DFT results

At the DFT-PBEsol level, F at the (101̄2)[12̄10] symmetric tilt grain boundary in hcp Ru (1.46 solutes per nm² of boundary) (remark: the same calculation in r2SCAN missed its lab check) shows a segregation energy at the most stable site, relative to the most stable site in bulk Ru (negative = bound) of -1.17 eV.